crystal  space group  functional  volume [Å³/atom]
MnTi16Sn3O40  P1  r²SCAN  10.6